Computed values

GAM run on InGa₂N₃ [Imm2, orthorhombic] finished: volume = 13 A^3/atom
HSE06 hybrid DFT run on Nb2CuCS2 [P3m1], -1.5% biaxial strain in the (11-20) plane finished: volume = 14 A^3/atom
DFT-LDA run on K₂AlInTe₄ [I-42m, tetragonal] finished: volume = 31 A^3/atom
PET-OMat-S (machine-learned potential) run on Mg₂CdHgSe₄ [I-42m, tetragonal] finished: GH = 15.34 GPa, Young's modulus (Voigt–Reuss–Hill average) = 41.21 GPa, second-order elastic constant C11 = 57.21 GPa, second-order elastic constant C12 = 37.90 GPa, second-order elastic constant C13 = 37.89 GPa, second-order elastic constant C33 = 53.37 GPa
r²SCANh run on InAl₄P₅ [Imm2, orthorhombic], [100]–[001] shear strain: +4.5% finished: calculated min. direct gap = 2.216 eV
r²SCAN+rVV10 run on MgMn₄Sn [F-43m, cubic] finished: density of electronic states g(E) within roughly 0.4 eV on either side of the Fermi level = 1.242 states/eV per atom
r2SCAN meta-GGA run on RbScC₂O₆ [R-3, rhombohedral] finished: mean clamped-ion dielectric constant = 2.761, static refractive index n(0) averaged over directions = 1.662, refractive index difference ne − no = -0.246
Stillinger-Weber (force field) run on Cd₂HgZnTe₄ [P-4m2, tetragonal] finished: volume = 32 A^3/atom